Calculated properties

compound, space group, theory, bulk modulus B [GPa]
MgMo2S4, Fd-3m, PBEsol, 110
H2La2SSeTe2, Pm, MACE-MPA-0 (machine-learned potential), 23
RbSe2Ta, P-6m2, PET-OMat-S+D3(BJ) (machine-learned potential), 66
CuGePTe, R3m, PET-OMAD-S (machine-learned potential), 66
Ga3Sc4Si5, Cm, PET-OMAD-S (machine-learned potential), 83
AgAl5NbTi, P4/mmm, PBEsol, 121
Al6Si5, R-3c, PBEsol, 81
Ag2GeTe4Zn, I-42m, PBEsol, 49
Bi3SbS4Te2, Cm, rVV10, 38
H2Rb2S, C2/c, PBEsol, 18
Cu5Si, P-62m, PET-MAD-S 1.6 (machine-learned potential), 147
F6TlV, R-3m, PET-MAD-S 1.6 (machine-learned potential), 19